{"compound": "Mg6PdZn", "space_group": "I4/mmm", "method": "r²SCAN", "formation energy from the elements [eV/atom]": -0.21}
{"compound": "Br4IPd", "space_group": "P-1", "method": "r2SCAN+rVV10", "formation energy from the elements [eV/atom]": -0.20}
{"compound": "MnPuF6·3H2O", "space_group": "Cc", "method": "r2SCAN+U", "formation energy from the elements [eV/atom]": -2.26}
{"compound": "Al3AuCa3Si2", "space_group": "P-62m", "method": "r²SCAN", "formation energy from the elements [eV/atom]": -0.60}
{"compound": "B2CrTa2", "space_group": "P4/mbm", "method": "r²SCAN", "formation energy from the elements [eV/atom]": -0.73}
{"compound": "K2SiZn", "space_group": "Cmcm", "method": "r²SCAN", "formation energy from the elements [eV/atom]": -0.10}
{"compound": "Rb3Ca(AsO4)2", "space_group": "C2/m", "method": "r²SCAN", "formation energy from the elements [eV/atom]": -1.94}
{"compound": "ordered Mg2RhGe0.5Si0.5", "space_group": "P-6m2", "method": "r²SCAN", "formation energy from the elements [eV/atom]": -0.55}
{"compound": "Nb8RhTa2", "space_group": "C2/m", "method": "r²SCAN", "formation energy from the elements [eV/atom]": -0.10}
{"compound": "Ag9Ca2Sn", "space_group": "R-3m", "method": "r²SCAN", "formation energy from the elements [eV/atom]": -0.10}
{"compound": "LaRh", "space_group": "Cmcm", "observed": "formation enthalpy = -113 kJ/mol (298 K, high temperature calorimetry)", "method": "r²SCAN", "formation energy from the elements [eV/atom]": -0.77}
{"compound": "CdCl8Co2Tl", "space_group": "P-1", "method": "r2SCAN+U+rVV10", "formation energy from the elements [eV/atom]": -0.99}
{"compound": "MnS6Ti3", "space_group": "R-3", "method": "r²SCAN", "formation energy from the elements [eV/atom]": -1.51}
{"compound": "Ca2Ir12Si7", "space_group": "P-6", "method": "r²SCAN", "formation energy from the elements [eV/atom]": -0.79}
{"compound": "Sc5Ti5Sn6", "space_group": "Amm2", "method": "r²SCAN", "formation energy from the elements [eV/atom]": -0.60}
{"compound": "Bi5FO7", "space_group": "P-1", "method": "r2SCAN+rVV10", "formation energy from the elements [eV/atom]": -1.45}